Formula  Space group  Case  lab value  Method  Remark  Result
rhombohedral B₄P₂AsSb  R3m  neutral antimony vacancy, simulation box of 72 atoms  -  N12-SX  -  computed largest energy gap near the Fermi level 0.465 eV; computed occupied-unoccupied gap 0.465 eV; cell spin magnetic moment 1 Bohr magnetons; largest local magnetic moment (spin contribution) 0.328 Bohr magnetons
K2NiF4-type Ba₂SnO₄  -  silicon substitutional on oxygen (next to 1 Sn), 1 out of 20  -  HSE06  -  computed largest energy gap near the Fermi level 1.774 eV; computed occupied-unoccupied gap 1.774 eV; cell spin magnetic moment 2 Bohr magnetons; largest local magnetic moment (spin contribution) 0.751 Bohr magnetons
cubic sodium lead iridium hydride (NaPbIrH₆)  F4̄3m  -  -  TASK  -  computed largest energy gap near the Fermi level 3.098 eV; computed occupied-unoccupied gap 3.098 eV
SrSnGeO5  C2/c  Pb substituting for Sn, 1 in 4  -  HSE06  -  computed largest energy gap near the Fermi level 3.823 eV; computed occupied-unoccupied gap 3.823 eV
monoclinic titanium sulfide (TiS₃)  P2₁/m  -  band gap 1.3 eV  HSE06+D3(BJ)  -  computed largest energy gap near the Fermi level 1.060 eV; computed occupied-unoccupied gap 1.060 eV
cubic potassium vanadium chloride (KVCl₆)  F4̄3m  molybdenum substitutional on vanadium, 1 out of 4  -  HSE06  doubtful  computed largest energy gap near the Fermi level 0.978 eV; computed occupied-unoccupied gap 0.978 eV
tetragonal Be₂SSe  I4̄2d  -  -  r2SCAN+rVV10  -  computed largest energy gap near the Fermi level 3.217 eV; computed occupied-unoccupied gap 3.217 eV
monoclinic SrZnC₂N₄  P2₁/m  neutral zinc vacancy, simulation box of 32 atoms  -  LDA  doubtful: the moment doesn't fit the electron count, so bands are partly filled on this k-mesh  computed largest energy gap near the Fermi level 3.121 eV; computed occupied-unoccupied gap 0.000 eV
stannite Ag₂ZnSnS₄  -  -  -  r2SCAN0  -  computed largest energy gap near the Fermi level 2.397 eV; computed occupied-unoccupied gap 2.397 eV
monoclinic Na₂LaSbTe₄  P2/m  bismuth substitutional on tellurium (next to 1 La, 3 Na and 2 Sb), 1 out of 16  -  BEEF-vdW  -  computed largest energy gap near the Fermi level 0.827 eV; computed occupied-unoccupied gap 0.000 eV
monoclinic cesium silver gold selenide (CsAgAu₂Se₂)  C2/m  neutral antisite selenium on the silver sublattice, simulation box of 36 atoms  -  HSEsol  -  computed largest energy gap near the Fermi level 2.101 eV; cell spin magnetic moment 1 Bohr magnetons; largest local magnetic moment (spin contribution) 0.105 Bohr magnetons
monoclinic lead cadmium sulfide (Pb₄Cd₃S₇)  Cm  -  -  B3LYP+SOC  -  computed largest energy gap near the Fermi level 1.288 eV; computed occupied-unoccupied gap 1.288 eV
trigonal beryllium zinc telluride (BeZnTe₂)  P3m1  neutral tellurium interstitial, simulation box of 36 atoms  -  PBEsol  -  computed largest energy gap near the Fermi level 1.421 eV; computed occupied-unoccupied gap 1.421 eV
monoclinic copper iridium aluminum oxide (Cu₇IrAl₈O₁₆)  C2/m  two dopants in close proximity  -  HSE06  -  computed largest energy gap near the Fermi level 1.272 eV; computed occupied-unoccupied gap 0.681 eV; cell spin magnetic moment 2 Bohr magnetons; largest local magnetic moment (spin contribution) 0.709 Bohr magnetons
orthorhombic KH₂CoPO₅  Pmn2₁  neutral potassium vacancy, simulation box of 40 atoms  -  PBEsol  doubtful  computed largest energy gap near the Fermi level 0.831 eV
8H-ZnS  P6₃mc  vanadium substitutional on zinc (site 2 of 4), 1 out of 24  undoped ZnS (8H, P63mc): band gap 3.83 eV  HSE06  doubtful  computed largest energy gap near the Fermi level 1.511 eV
triclinic sodium gallium sulfide (NaGa₅S₉)  P1  two dopants in close proximity  -  MS0  -  computed largest energy gap near the Fermi level 1.494 eV; computed occupied-unoccupied gap 1.494 eV
rhombohedral indium sulfide (In₂S₃)  R3̄c  -  In2S3 (β, I41/amd): band gap 2.1 eV (indirect)  r2SCANh  -  computed largest energy gap near the Fermi level 1.593 eV; computed occupied-unoccupied gap 1.593 eV
rhombohedral LaGaO₃  -  beryllium substitutional on gallium, 1 out of 6  undoped LaGaO3 (orthorhombic perovskite, Pnma): band gap 4.4 eV  HSE06  -  computed largest energy gap near the Fermi level 3.538 eV; computed occupied-unoccupied gap 1.796 eV; cell spin magnetic moment 1 Bohr magnetons; largest local magnetic moment (spin contribution) 0.429 Bohr magnetons
rhombohedral Na₃VO₃S  R3c  silicon substitutional on vanadium, 1 out of 4  -  AM05  -  computed largest energy gap near the Fermi level 2.934 eV; computed occupied-unoccupied gap 0.000 eV
Cu2ZnSnS4  I-42m  Na substituting for Cu, 1 in 8  -  HSE06  -  computed largest energy gap near the Fermi level 1.241 eV; computed occupied-unoccupied gap 1.241 eV
Zn2In2O5  R3m  N substituting for O (site 5 of 5), 1 in 20  Zn2In2O5 (phase not stated): band gap 2.9 eV (3.6e+20 carriers per cm³)  HSE06  -  computed largest energy gap near the Fermi level 1.192 eV; computed occupied-unoccupied gap 1.192 eV; cell spin magnetic moment 1 Bohr magnetons; largest local magnetic moment (spin contribution) 0.629 Bohr magnetons
CdZnTe2  R3m  under -3% of biaxial strain in the (0001) plane ({111} on the underlying cubic axes)  -  PBE0@PBE  -  computed largest energy gap near the Fermi level 2.360 eV; computed occupied-unoccupied gap 2.360 eV
monoclinic Zn₇S₆Te  Cm  -  -  revPBE0  -  computed largest energy gap near the Fermi level 2.890 eV; computed occupied-unoccupied gap 2.890 eV